First-principles data

## MnAg3Au2 [C2/m], (11-2) surface
r²SCAN results
work function: 4.55 eV

## ScHfRe3Al [P63mc]
r²SCAN results
mean energy of a set of vacancies: 3.54 eV

## Li2MgNi [F-43m], (210) facet, NSP calculation
r²SCAN results
work function: 3.07 eV

## MnB2 [Pnma], (301) surface
r²SCAN results
work function: 4.61 eV
experimental value: MnB2 (P6/mmm): work function = 4.14 eV (probably effective work function, thermionic emission)

## K2Zn3H8 [Pc]
r²SCAN results
net magnetic moment: 0.00 μB per atom

## LiZr2N3 [C2/m]
r²SCAN results
net magnetic moment: 0.00 μB per atom

## Ca17CuMo5ReO36 [P1], (1-20) facet
r²SCAN results
remark: may be polar
surface energy: 0.85 J/m²

## CsNaMnAs2O6 [Pc]
r2SCAN+U results
volume: 20.1 Å³ per atom